First-principles data

r²SCAN+U shifted to the HSE06 gap predicts that MgCoSi2O6 [#15] has an onset of direct absorption at 1 per μm of 4.63 eV, a calculated onset above band gap of 0.01 eV and an onset of direct absorption at 10 per μm of 7.31 eV. r²SCAN+U+rVV10 shifted to the HSE06 gap predicts that Fe(O2)F2 [#2] has an onset of direct absorption at 1 per μm of 2.95 eV, a calculated onset above band gap of 0.02 eV, an onset of direct absorption at 10 per μm of 3.20 eV, a direct absorption at 589 nm of 0.00 per μm and an efficiency of an ideal solar cell 0.5 μm thick by direct absorption of 3.4 %. r²SCAN+U+rVV10 shifted to the HSE06 gap gives FeI2 [#12] an onset of direct absorption at 1 per μm of 3.30 eV, a calculated onset above band gap of 0.38 eV, an onset of direct absorption at 10 per μm of 3.52 eV and an efficiency of an ideal solar cell 0.5 μm thick by direct absorption of 2.3 %. r²SCAN shifted to the HSE06 gap gives Ra2CaPuO6 [C2/m] an onset of direct absorption at 1 per μm of 2.96 eV, a calculated onset above band gap of 0.15 eV, an onset of direct absorption at 10 per μm of 4.27 eV, a direct absorption at 589 nm of 0.00 per μm and an efficiency of an ideal solar cell 0.5 μm thick by direct absorption of 2.7 %. r²SCAN shifted to the HSE06 gap gives FrNpF6 [#148] an onset of direct absorption at 1 per μm of 6.45 eV, a calculated onset above band gap of 2.89 eV, an onset of direct absorption at 10 per μm of 6.67 eV, a direct absorption at 589 nm of 0.00 per μm and an efficiency of an ideal solar cell 0.5 μm thick by direct absorption of 0.0 %. r²SCAN shifted to the HSE06 gap gives KF5 [P-1] an onset of direct absorption at 1 per μm of 4.16 eV, a calculated onset above band gap of 0.02 eV, an onset of direct absorption at 10 per μm of 4.41 eV, a direct absorption at 589 nm of 0.00 per μm and an efficiency of an ideal solar cell 0.5 μm thick by direct absorption of 0.0 %. r²SCAN+U shifted to the HSE06 gap predicts that CeMoF6 [#149] has an onset of direct absorption at 1 per μm of 5.97 eV, a calculated onset above band gap of 1.48 eV, an onset of direct absorption at 10 per μm of 6.13 eV, a direct absorption at 589 nm of 0.00 per μm and an efficiency of an ideal solar cell 0.5 μm thick by direct absorption of 0.0 %. r²SCAN+U shifted to the HSE06 gap gives SmVO3 [P21/c] (remark: 4f levels left out) an onset of direct absorption at 1 per μm of 2.96 eV, a calculated onset above band gap of 0.17 eV, an onset of direct absorption at 10 per μm of 3.04 eV, a direct absorption at 589 nm of 0.00 per μm and an efficiency of an ideal solar cell 0.5 μm thick by direct absorption of 4.3 %. r²SCAN+U shifted to the HSE06 gap predicts that NaCeF4 [#141] has an onset of direct absorption at 1 per μm of 4.65 eV, a calculated onset above band gap of 0.04 eV, an onset of direct absorption at 10 per μm of 9.46 eV, a direct absorption at 589 nm of 0.00 per μm and an efficiency of an ideal solar cell 0.5 μm thick by direct absorption of 0.0 %. r²SCAN+U shifted to the HSE06 gap predicts that KPbFeOF6 [P21/m] has an onset of direct absorption at 1 per μm of 4.22 eV, a calculated onset above band gap of 0.08 eV, an onset of direct absorption at 10 per μm of 5.56 eV, a direct absorption at 589 nm of 0.00 per μm and an efficiency of an ideal solar cell 0.5 μm thick by direct absorption of 0.0 %. r²SCAN+rVV10 shifted to the HSE06 gap gives Cs4Ce3YS8 [R-3m] an onset of direct absorption at 1 per μm of 2.98 eV, a calculated onset above band gap of 0.17 eV, an onset of direct absorption at 10 per μm of 5.26 eV, a direct absorption at 589 nm of 0.00 per μm and an efficiency of an ideal solar cell 0.5 μm thick by direct absorption of 4.4 %. r²SCAN+rVV10 shifted to the HSE06 gap predicts that CaAg2F6 [#2] has an onset of direct absorption at 1 per μm of 2.94 eV, a calculated onset above band gap of 0.09 eV, an onset of direct absorption at 10 per μm of 3.00 eV, a direct absorption at 589 nm of 0.00 per μm and an efficiency of an ideal solar cell 0.5 μm thick by direct absorption of 5.2 %.